DFT results

Task: estimate the r2SCAN+U result for Ca2MoO4F (C2/m).
Answer: distance between the nearest molybdenum and oxygen atoms 1.86 angstrom and distance between the nearest calcium and fluorine atoms 2.32 angstrom

Q: What does r2SCAN+rVV10 give for ZnAuBa$_4$ (P4/mmm, no. 123)?
A: The distance between the nearest barium and gold atoms is 3.42 angstrom and the distance between the nearest barium and zinc atoms is 3.45 angstrom.

Task: estimate the DFT-r2SCAN result for Ag$_4$Mg$_2$La (I4/mmm, no. 139).
Answer: distance between nearest silver atoms 2.78 angstrom, distance between nearest magnesium atoms 2.83 angstrom and distance between the nearest lanthanum and silver atoms 3.11 angstrom

Q: What does DFT-r2SCAN give for Na2Cl3F6 (C2/c)?
A: The distance between the nearest chlorine and fluorine atoms is 1.82 angstrom and the distance between the nearest sodium and fluorine atoms is 2.26 angstrom.

Q: What does DFT-r2SCAN give for FeW$_4$Nb$_5$ (P4/mmm, no. 123)?
A: The distance between the nearest niobium and iron atoms is 2.73 angstrom and the distance between the nearest niobium and tungsten atoms is 2.78 angstrom.

Q: What does DFT-r2SCAN give for Mn2AsTe (P-6m2)?
A: The distance between the nearest manganese and arsenic atoms is 2.66 angstrom and the distance between the nearest manganese and tellurium atoms is 2.85 angstrom.

Q: What does DFT-r2SCAN give for hexagonal dysprosium(III) oxide?
A: The distance between the nearest dysprosium and oxygen atoms is 2.20 angstrom.

Task: estimate the r2SCAN+U result for Pu$_2$CuCaO$_8$ (Cmmm, no. 65).
Answer: distance between the nearest plutonium and oxygen atoms 1.88 angstrom, distance between the nearest copper and oxygen atoms 1.98 angstrom and distance between the nearest calcium and oxygen atoms 2.17 angstrom

Task: estimate the DFT-r2SCAN result for Ba2CaO2Cl2 (I4/mmm).
Answer: distance between the nearest calcium and oxygen atoms 2.25 angstrom, distance between the nearest barium and oxygen atoms 2.83 angstrom and distance between the nearest calcium and chlorine atoms 2.84 angstrom

Q: What does DFT-r2SCAN give for Cs4Zn2PbSn (Amm2)?
A: The distance between the nearest zinc and tin atoms is 2.58 angstrom, the distance between the nearest zinc and lead atoms is 2.64 angstrom and the distance between the nearest cesium and zinc atoms is 3.85 angstrom.

Task: estimate the DFT-r2SCAN result for MgCa$_4$B$_3$N$_6$ (Im$\bar{3}$m, no. 229).
Answer: distance between the nearest boron and nitrogen atoms 1.34 angstrom, distance between the nearest magnesium and nitrogen atoms 2.21 angstrom and distance between the nearest calcium and nitrogen atoms 2.55 angstrom

Q: What does r2SCAN+rVV10 give for C$_8$H$_4$F$_4$N$_2$O (P$\bar{1}$, no. 2)?
A: The distance between the nearest hydrogen and nitrogen atoms is 1.04 angstrom, the distance between the nearest carbon and hydrogen atoms is 1.09 angstrom, the distance between the nearest carbon and oxygen atoms is 1.24 angstrom, the distance between the nearest carbon and fluorine atoms is 1.33 angstrom and the distance between the nearest carbon and nitrogen atoms is 1.37 angstrom.